Computed values

Formula; Space group; Method; B_RPA [GPa]
Ca₂Cu₂Si; Immm, orthorhombic; the RPA on the bulk modulus (on r2SCAN's orbitals); 60.1